Simulation summary

At the GGA-PBEsol level, brannerite-type manganese(II) metavanadate shows a lowest optical phonon at the zone centre (negative if imaginary) of 102.9 cm⁻¹.
At the GGA-PBEsol level, MgCd₂ZnSO₃ [#6] (+1.6% strain applied along the [010] axis) shows a lowest optical phonon at the zone centre (negative if imaginary) of 62.18 cm⁻¹.
At the PET-OMAD-S (machine-learned potential) level, Mg₃Cd₄S₅Se₂ [#160] shows a lowest optical phonon at the zone centre (negative if imaginary) of 21.91 cm⁻¹, a mean lattice thermal conductivity at 300 K of 5.958 W/(m K), a lattice thermal conductivity across the c axis at 300 K of 7.103 W/(m K), a lattice thermal conductivity along the c axis at 300 K of 3.668 W/(m K) and a mean lattice thermal conductivity at 300 K with a single isotope of each element of 6.130 W/(m K).
According to r²SCAN, K₂Na₂OSe [#99] (+1.6% biaxial strain in (100), no Poisson relaxation) has a lowest optical phonon at the zone centre (negative if imaginary) of -47.94 cm⁻¹, a mean electronic relative permittivity of 3.387 and a long-wavelength refractive index (mean over directions) of 1.840.
According to GGA-PBEsol, ordered Sn₀.₅Si₀.₅O₂ [#82] (under an applied pressure of 5 GPa) has a lowest optical phonon at the zone centre (negative if imaginary) of 126.7 cm⁻¹.
At the MACE-MPA-0 (machine-learned potential) level, SnHf4O9 [C2] shows a lowest optical phonon at the zone centre (negative if imaginary) of -26.40 cm⁻¹.
At the GGA-PBEsol level, InAl₄As₂Sb₃ [#8] (+2% strain applied along the [010] axis) shows a lowest optical phonon at the zone centre (negative if imaginary) of 41.46 cm⁻¹.
According to r²SCAN, intermetallic NiAu₂In [#123] has a lowest optical phonon at the zone centre (negative if imaginary) of 62.65 cm⁻¹.